Calculated properties

At the r2SCAN level, Ru5Ir7 [Cm] shows a compression modulus of 363 GPa.
At the r2SCAN level, Hf3MoC4 [R-3m] shows a volume per atom of 11.9 Å³ per atom.
At the LDA level, Pd5Al2Si(041) [Pbam] shows a surface formation energy of 1.68 J/m2.
At the r²SCAN+rVV10 level, Ca2Pd5Bi3 [Cmc21] shows a magnetic moment of 0.00 μB/atom.
At the r2SCAN level, Eu5Ru2O12 [C2/m] shows an elongation of the equilibrium crystal shape of 1.17, a flatness of the Wulff construction of 1.1, a Wulff area fraction of the main facet family of 43 %, a Wulff-averaged surface energy of 1.08 J/m2, a formation energy of a 5 nm nanoparticle of -2.412 eV per atom and a sphericity of the Wulff shape of 0.90.
According to HSE06, ScAl3N4 [Cm] has a volume per atom of 11.3 Å³ per atom.
According to PBEsol, ScZr2N3(103) [Immm] has a surface formation energy of 1.59 J/m2.
At the r²SCAN+rVV10 level, AlSiO3 [P-31m] shows a volumetric mass density of 3.20 g/cm³, an energy relative to competing phases of 88 meV atom⁻¹ and an E_coh per atom of 6.40 eV per atom.